Calculated properties

Compound, Space group, Functional, Bulk modulus B [GPa]
LiYSe2, R-3m, PBEsol, 46